When tetragonal N4 Ta1 Ti4 (space group I4/m, tetragonal) (compare: mixture) is calculated with BEEF-vdW against the same mixture relaxed again, the energy in BEEF-vdW above the mixture of its competing phases is 35 meV per atom. We ran DFT (PBEsol) on cubic Ga1 Ir7 (space group Fm-3m, cubic) and found that its formation energy is -0.08 eV/atom. When hexagonal Al1 Hf3 N2 (space group P6_3/mmc, hexagonal) is calculated with HSE06 hybrid DFT, the calculated band gap is 0.00 eV. We ran the study of a defect (r²SCAN, against HSE06's band edges) on a Pt dopant on a Sc site in cubic La3 O12 Sc5 (space group Ia-3d, cubic) and found that its defect's formation energy in mid-gap, under the growth that favours it is 1.41 eV.